Computed values

| formula | symmetry | system | functional | remark | result |
|---|---|---|---|---|---|
| CoCuH4O4 | No. 2 | - | r2SCAN+rVV10 | doubtful | hole mass (harmonic mean over directions) 8.199 m_e |
| CdPbSSe | No. 160 | +3% (0001) biaxial strain | LAK | - | hole mass (harmonic mean over directions) 0.632 m_e |
| marcasite-type P2Ru | - | under uniaxial strain of +3% in the [100] direction, other dimensions fixed | TPSS | - | hole mass (harmonic mean over directions) 0.254 m_e |
| NbO5Ta | No. 8 | - | r2SCAN | - | hole mass (harmonic mean over directions) 1.248 m_e |
| C2HfSi | No. 156 | - | PBEsol | - | hole mass (harmonic mean over directions) 1.046 m_e |
| Hf2N2S | P-3m1 | - | WC | - | hole mass (harmonic mean over directions) 0.409 m_e |
| cubic CdF3K | - | at 12 GPa | GLLB-SC | doubtful | hole mass (harmonic mean over directions) 0.413 m_e |
| CdMnO3 | No. 140 | - | RPBE | - | hole mass (harmonic mean over directions) 2.419 m_e; largest spin moment on one atom 2.557 μB |
| ordered Bi2S1.5Te1.5 | - | two-dimensional crystal, in-plane strain: +1.6%, biaxial | PBE+D3(BJ) | doubtful | hole mass (harmonic mean over directions) 0.300 m_e |
| Pb2Zn2TeSe3 | Fmm2 | - | LDA | - | hole mass (harmonic mean over directions) 0.431 m_e |
| S2SeZn3 | No. 156 | +1.5% (0001) biaxial strain | PBEsol | - | hole mass (harmonic mean over directions) 0.362 m_e; energy relative to the unstrained cell 3.659 meV/atom; mean in-plane stress, positive in tension 2.155 GPa |
| Al2LaLuO6 | No. 155 | - | PBE | doubtful | hole mass (harmonic mean over directions) 0.964 m_e |
| Al2AsB2N3 | No. 25 | - | rev-vdW-DF2 | - | hole mass (harmonic mean over directions) 1.494 m_e |
| thortveitite-type In2Ge2O7 | C2/m | +3.6% shear strain between [100] and [010] | PBE | - | hole mass (harmonic mean over directions) 1.298 m_e |
| defect chalcopyrite Ga2S4Zn | - | ε_biax = +2% in the (001) plane, all other strains zero | r2SCAN | - | hole mass (harmonic mean over directions) 0.512 m_e; energy relative to the unstrained cell 4.957 meV/atom; mean in-plane stress, positive in tension 2.010 GPa |
| CO6Si2 | No. 5 | - | PBEsol | - | hole mass (harmonic mean over directions) 2.663 m_e |